DFT results

r2SCAN+rVV10 predicts that BaH2I [Amm2] has an energy above hull (E_hull) of 33 meV per atom, a crystal binding energy relative to isolated atoms of 3.16 eV per atom, a density ρ of 4.32 g/cm3 and an E_form (SOC) of -1.064 eV per atom.